First-principles data

Calculations on amorphous Ni55W45 with one Ni atom replaced by Si (mean over sites) with RPBE on r²SCAN geometries (remark: not checked against measurements; a learned potential made the glass) yield a substitution energy relative to bulk Si and bulk Ni of -1.00 eV.
With HSE06 ΔSCF on r²SCAN+rVV10 geometries, we obtain for an N atom (bonded to 2 H and N) of intact adsorbed N2H4 on bare Ge(100), with buckled dimers (p(2×2)) (coverage 0.78 per nm²) (remark: not checked against measurements; less sure, as electrons probably drifted into a level that the hole pulls down) a N 1s CLS vs. the N site with 2 H and one N as bonded neighbors in gas-phase N2H4 of -0.58 eV.
Calculations on the intermediate in the aqueous cleavage of the Si-N bond of Si(OSiH3)3-NHSiH3 (a cluster model of silicon oxynitride) by OH⁻ with N(CH3)4⁺ (3 further explicit waters, etchant at 1 mol/L, its parts already together, associative path; at this point: adduct) with B3LYP-D4/C-PCM yield a Si–N(leaving group) distance of 1.750 Å.
Calculations on interstitial Na at the threading mixed (a+c) dislocation in ZnO in P63mc (Burgers vector 1/3⟨11-23⟩, line along [0001], glide plane (1-100), lowest core structure found, one defect per 10.4 Å of line) with r²SCAN yield a d_NN(Na) at the dislocation core, q = +1 of 2.20 Å, a Löwdin atomic charge of Na at the dislocation core (defect charge state +1) of 0.66 e, a separation between the most favourable binding site and the centre of the dislocation core in charge state +1 of 3.2 Å and an excess Voronoi volume of its most stable site in the clean dislocation core, for charge state +1 of 2.6 %.
With LAK on r²SCAN geometries, we obtain for an O atom (bonded to 3 Ga and 1 Zn; 2.61 Å from the defect) at an O vacancy holding two H (charge +2; as one H on metal and a hydroxyl; the missing O was bonded to 1 In, 1 Ga and 2 Zn; nearest metals Zn at 1.9 Å, Zn at 2.0 Å, Ga at 2.2 Å, In at 2.4 Å and Ga at 3.5 Å) in amorphous phase of In-Ga-Zn-O with 1:4:1 cation stoichiometry (remark: such values missed their lab check; a learned potential made the glass; the structure isn't a minimum in HSE06) a ¹⁷O QCC (C_Q) of -3.72 MHz.
With r²SCAN+rVV10, we obtain for CH4 on clean Si(111)-(2×2) with adatoms and rest atoms (coverage 0.65 per nm², intact) (remark: this method missed its lab check) a ΔE_ads (negative means binding) of -0.19 eV.
With DD-PBE0 on HSE06 geometries, we obtain for Y replacing Al next to La replacing Al in sapphire (Al2O3) (charge +1, spin 1/2, about C1 symmetry, nucleus: La with 10 O at 2.15 to 3.01 Å, part of the defect, 4.1 Å from the atom with the most spin) an atomic spin population (Voronoi partitioning) of 0.029 electrons.
Calculations on the reaction Si-O + HF → Si-F + H-O of one molecule with one Si-O bond in amorphous La2Si2O7 (at one 1.61 Å bond picked as typical, with the attacked Si bonded to 4 O, and the leaving O to 1 Si and 3 La at angles of 94°, 96° and 145° to the bond) with r²SCAN on r²SCAN+rVV10 geometries (remark: barely checked against measurements; a learned potential made the glass; other bonds change too; probably about 0.2 eV too low, to judge by coupled cluster on molecules; the search is unsure in glasses with a metal; the attacked bond doesn't fully break) yield a transition-state energy relative to the gas-phase molecule and pristine glass of 0.77 eV.
Calculations on Ca migration by the vacancy mechanism in RhAl in Pm-3m (on Al's site, paired with a vacancy of Al) with r²SCAN (remark: this method missed its lab check; an upper bound) yield an activation energy of diffusion at a fixed vacancy concentration of 2.08 eV.
With r²SCAN, we obtain for diffusion of the pair of substitutional P and a vacancy on Cu sites along the Σ5 (310)[001] symmetric tilt grain boundary in θ-CuAl2 (remark: not checked against measurements; a lower path may exist) a migration energy along [001] of 1.28 eV.
With r²SCAN-D4//ωB97X-D3(BJ), we obtain for the protolytic cleavage of a ligand from InCl3 by CH3C(O)OH yielding In(CH3C(O)O)Cl2 and HCl in the gas phase (remark: the same calculation in ωB97M-V missed its lab check on activation energies; the saddle lies below the separated products) a ΔH‡(298 K) relative to separated reactants on the singlet surface of -20.0 kJ/mol.
With r²SCAN, we obtain for an O atom (bonded to 3 In and 1 Ga; 3.79 Å from the defect) at interstitial H (charge -1; as H on metal; nearest metals Ga at 1.6 Å, In at 2.3 Å, In at 3.0 Å, Ga at 3.4 Å and In at 3.5 Å) in amorphous InGaO_x (In/Ga = 3/1) (remark: such values missed their lab check; a learned potential made the glass; usually not the lowest form at this charge; includes a lasting rearrangement of the glass) a ¹⁷O QCC (C_Q) of -3.18 MHz and an electric field gradient asymmetry parameter of 0.86.
With r²SCAN+rVV10, we obtain for Ge on As's site in Al4Sb3As in P-43m (an ordered alloy) a Bader charge of the Ge atom in charge state -1 of -2.22 e.
Calculations on Hf(CH2)(CH3)Cp2 adsorbed on Si-terminated HfSi(210) (axes b < c < a) with rev-vdW-DF2 yield a shortest Hf–Si bond length between adsorbate and surface of 2.83 Å, a shortest bond from adsorbate Hf to surface Hf of 3.71 Å, a shortest C–Si bond length between adsorbate and surface of 1.92 Å, a shortest C–Hf bond length between adsorbate and surface of 2.45 Å, a shortest H–Hf bond length between adsorbate and surface of 2.19 Å and a longest hafnium-carbon bond length in the adsorbate of 2.57 Å.
Calculations on Ta replacing Hf next to Al replacing Hf in ferroelectric orthorhombic HfO2 (charge +1, spin 1/2, about C1 symmetry, nucleus: Al with 6 O at 1.91 to 1.99 Å, part of the defect, 1.95 Å from the atom with the most spin) with PBEsol on HSE06 geometries (remark: the electron may be partly the host's own) yield a ²⁷Al C_Q of 3.17 MHz and an atomic spin population (Voronoi partitioning) of -0.007 electrons.
With PBEsol, we obtain for polar orthorhombic (Pca21) ZrO2 with Y on 6.25% of the cation sites and Mo on 3.12% of the cation sites (stress-free, one quasi-random Zr29Y2MoO64 cell, single domain, axis 1 the long one and 3 along the polarization as counted from fluorite) (remark: not checked against measurements) an e33 of -1.74 C/m2, an e31 of -1.99 C/m2, an e32 of -1.98 C/m2, an e15 of -0.28 C/m2 and an e24 of 0.81 C/m2.